First-principles data

Task: estimate the vdW-DF-cx result for a sheet of MoSeTe (P-3m1) (3 layers).
Answer: cleavage energy E$_{cl}$ 0.42 J m-2

Task: estimate the r²SCAN+D3(BJ) result for a neutral Hf monovacancy (V$_{Hf}$) in Hf$_{2}$TiS$_{6}$ (C2/m) (supercell of 27 atoms).
Answer: average nearest-neighbor outward relaxation at the defect site -0.074 angstrom and largest displacement magnitude among host-lattice atoms 0.196 angstrom

Q: What does GFN1-xTB (tight binding) give for NbWSSe$_{3}$ (P3m1) (remark: doubtful: it relaxed to a cell whose proportions differ from the given one's by over 8%)?
A: The DOS within ~0.4 eV of E$_{F}$ is 0.593 states/eV per atom.

Task: estimate the HSE06 result for a free-standing 2D crystal of ordered In$_{0.5}$Ga$_{0.5}$S (R3m) (1L nanosheet) (remark: doubtful).
Answer: electron affinity 3.81 eV

Q: What does LDA give for Nb$_{2}$VSn(010) (Ama2) (3.7 Å thick layer)?
A: The DOS within ~0.2 eV of E$_{F}$ is 1.179 states/eV per atom.

Task: estimate the GGA-PBE result for Ru$_{2}$Pt(001) (Immm) (4.1 Å thick layer).
Answer: DOS within ~0.2 eV of E$_{F}$ 1.769 states/eV per atom

Task: estimate the GGA-PBEsol result for a neutral Pb monovacancy (V$_{Pb}$) in PbSi$_{2}$C$_{3}$ (P6$_{3}$mc) (36-atom supercell, referenced to the pure elements) (remark: doubtful).
Answer: E$_{form}$ -0.27 eV

Task: estimate the GGA-PBEsol result for AgCuAl$_{4}$ (Cmme).
Answer: DOS within ~0.4 eV of E$_{F}$ 0.336 states/eV per atom